Calculated properties

Pt4Ni2GeSi2 (space group Pm), As incorporated on the Si sublattice (site 2 of 2), 1 in every 8 substituted by HSE → density of states within about 0.4 eV of the Fermi level 0.134 states/eV per atom
Ru3CoAl4 (space group I4/mmm), (100) surface plane, t_film = 4.2 Å by HSE (remark: doubtful: it includes the strain energy of another functional's geometry) → surface energy 2.23 J/m²
YZrN2 (space group R-3m) by HISS → density of states within about 0.4 eV of the Fermi level 0.175 states/eV per atom
ZrAuGa2 (space group P4/mmm), Al substituting for Ga, 1 in 16 by HSE → density of states within about 0.4 eV of the Fermi level 0.318 states/eV per atom
TiZrCoSi2 (space group F222) by N12 → volume 14.9 Å³ per atom
CaNbB4 (space group P6/mmm), (11-20) surface plane, t_film = 4.6 Å by GGA-PBEsol → work function 3.68 eV
rock salt GaTe (space group Fm-3m), Au incorporated on the Ga sublattice, 1 in every 16 substituted by r²SCAN → density of states within about 0.4 eV of the Fermi level 0.356 states/eV per atom
CuCNS (space group P6_3mc), Rh incorporated on the Cu sublattice, 12.5% Rh-doped by r²SCAN (remark: doubtful: a missing or small moment may come from starting with too little spin, or none) → lattice constant a 3.757 Å, lattice constant c 11.00 Å, mean distance from the doped site to its nearest neighbour 2.050 Å, change in volume per atom -0.870 %
Rb2RhCo2S4 (space group Fmmm), Pd incorporated on the Co sublattice, 1 in every 8 substituted by GGA-PBEsol → net spin moment of the cell 11 μB, largest spin moment on one atom 1.071 μB
W3SeS (space group Cmcm) by rev-vdW-DF2 (remark: doubtful: it includes the strain energy of another functional's geometry) → energy of mixing from W3S2 and W3Se2 in the I4/mmm structure 1.335 meV/atom
KHS (space group Pmc2_1) by HSE → median energy of the optical transitions 9.233 eV
W3Se2Te4 (space group P-6m2), P incorporated on the Te sublattice (site 1 of 2), 1 in every 16 substituted by HSE (remark: doubtful) → net spin moment of the cell 0.500 μB, largest spin moment on one atom 0.098 μB
Y10In3Sn3 (space group P-62m), neutral Y vacancy (next to 3 In, 3 Sn and 2 Y), simulation box of 32 atoms by GGA-PBEsol → density of states within about 0.4 eV of the Fermi level 1.027 states/eV per atom
NiTa2S6 (space group C2/m), ultrathin sheet, number of layers: 1 by rVV10 → work function 5.70 eV
Pt4NiAu (space group P4/mmm) by PET-OMat-S (machine-learned potential) → bulk modulus 210 GPa
Ta2W2Mo3P7 (space group P3m1), neutral Mo on the P site (site 4 of 7), simulation box of 56 atoms by HSE → density of states within about 0.4 eV of the Fermi level 0.278 states/eV per atom
Zr2Pd3NiAl2 (space group P3m1), (11-20) surface, 8.4 Å film by HISS → calculated band gap 0.00 eV
Nb3Ru (space group Cmcm), (001) surface plane, t_film = 9.0 Å by MS-B86bl → density of states within about 0.2 eV of the Fermi level 0.952 states/eV per atom
AgClBr2 (space group C2/m) by PET-OMAD-S (machine-learned potential) → volume 27.2 Å³ per atom
Mg2CdZn4O7 (space group Cm) by r2SCAN+D3(BJ)-ATM → calculated widest gap near the Fermi level 1.527 eV, calculated gap between filled and empty levels 1.527 eV
CuMn2Ge2 (space group Pmma), neutral Cu interstitial, 30-atom cell by HSE → density of states within about 0.4 eV of the Fermi level 0.328 states/eV per atom, spin polarisation near the Fermi level -18.88 %, net spin moment of the cell 38.87 μB, largest spin moment on one atom 3.738 μB
As2O3, Si incorporated on the As sublattice (site 2 of 2) in a sheet, 1 in every 8 substituted by DFT-LDA → net spin moment of the cell 1 μB, largest spin moment on one atom 0.269 μB
Sr2HfTiO6 (space group C2/m), neutral interstitial F, simulation box of 30 atoms by r2SCAN+rVV10 → net spin moment of the cell 1 μB, largest spin moment on one atom 0.451 μB
IrB (space group P4/nmm), (100) surface plane, t_film = 17.1 Å by HISS → density of states within about 0.2 eV of the Fermi level 0.258 states/eV per atom